* 2H-WTe2 in P63/mmc, No. 194, two-dimensional (2D) nanosheet, 3L: LDA cleaving energy 0.23 J m⁻²
* Ga2AlAsSb2 in P3m1, No. 156, (11-20)-oriented surface, film thickness 8.6 Å: PBE E_surf 0.46 J m⁻²